First-principles data

## wurtzite-type Al0.67Sc0.33N in bulk form, ordered alloy with zigzag chains of the rarer cation, at -2% biaxial strain in its (0001) plane
HSE06 on r²SCAN+rVV10 geometries results
remark: not checked against measurements
calculated band gap: 4.50 eV